{"compound": "gaseous InH3(NCMe)", "system": "name: (acetonitrile)trihydridoindium", "method": "ωB97M-V//ωB97X-D3(BJ)", "In 5p contribution to the orbital occupied by the extra electron in the fragmented anion [%]": 74, "In 5s contribution to the orbital occupied by the extra electron in the fragmented anion [%]": 13, "H 1s contribution to the orbital occupied by the extra electron in the fragmented anion [%]": 10, "⟨r²⟩^(1/2) of the extra electron's orbital in the dissociated anion [Å]": 2.2}